Calculated properties

NiCuAuZn (#47) by PBEsol+SOC => energy of the highest-frequency phonon mode 30 meV
TlFeI3 (#62) by HSE06 hybrid DFT => high-frequency dielectric constant 5.63, index of refraction (n) 2.37, birefringence 0.037, reflectivity below the band gap 0.166, electronic polarizability 24.4 Å³ per formula unit
SrAs2O6 (P63/mcm) by r2SCAN meta-GGA (remark: without LO-TO splitting) => top zone-centre optical mode 779 cm-1
In2Se3 (I41md) by r2SCAN+rVV10 => E_form -0.63 eV atom⁻¹ [expt.: In2Se3 (phase not stated): formation enthalpy -0.711 eV/atom (298 K)]
copper germanium sulfide (#36) by r2SCAN meta-GGA (remark: without LO-TO splitting) => top zone-centre optical mode 404 cm-1
Al2VO(BO3)2 (R32) by r2SCAN+U and HSE06 => C11 230 GPa, C12 75.9 GPa, C13 64.8 GPa, C33 203 GPa, C44 22.9 GPa, C14 9.9 GPa
ZnCr2F12 (P-1) by r2SCAN+U+rVV10 and HSE06 => static dielectric constant κ 6.5
zinc arsenate (#14) by r2SCAN meta-GGA => Fröhlich coupling constant α for electrons 2.40, electron polaron binding energy 110 meV, polaron mass for electrons 0.57 m0, valence-band Fröhlich constant 5.97, average longitudinal optical (LO) phonon energy 45 meV